Simulation summary

(101)-oriented alpha-cristobalite SiO2 with 4.9 Q3 Si-OH surface sites per nm², band of the antisymmetric deformation of CH3 bonded to C (mixed with the scissor of CH2 bonded to C and N; 13 modes per cell) at the reacting site after the step O-H* + Hf(NEt2)4 → O-Hf(NEt2)3* + HNEt2, cell area 1.6 nm² | r²SCAN+rVV10 (remark: not checked against measurements; the product may have lower forms) | surface-normal component of the infrared intensity per cell 12 km/mol
β-Si3N4(0001) covered with NH2 (6.0 nm⁻²) and NH (6.0 nm⁻²), band of the Si-N stretch of NH2 bonded to Si (3 modes per cell) at the reacting site after the step N-H* + HfBr4 → N-HfBr3* + HBr, cell area 1.5 nm² | rev-vdW-DF2 (remark: not checked against measurements; the product may have lower forms; less sure, as it couples to atoms that were held) | surface-normal component of the infrared intensity per cell 100 km/mol
hydroxyl-covered (0001) face of alpha-Al2O3 with 15.3 bridged OH groups/nm², band of the bend of OH bonded to two Al (mixed with the rock of CH3 bonded to Al; the 2nd highest in wavenumber of 3 such; 2 modes per cell) at the reacting site after the step O-SiMe3* + Al2Me6 → O-Al2Me5* + SiMe4 (earlier: SiMe3(NMe2) binds at O-H and loses NMe2 as HNMe2), cell area 1.4 nm² | PBEsol (remark: not checked against measurements; the product may have lower forms; less sure, as it couples to atoms that were held; rough, from few k-points) | in-plane infrared intensity I_x + I_y per cell 130 km/mol
2×1 reconstruction of clean Si0.5Ge0.5(001), band of the scissor of AsH2 bonded to Si (one mode per cell) at the reacting site after the step AsH3(g) → AsH2* + H* (at the two atoms of one dimer (bare Si and bare Si)), cell area 2.5 nm² | r²SCAN+rVV10 (remark: not checked against measurements; the product may have lower forms) | surface-normal component of the infrared intensity per cell 1.0 km/mol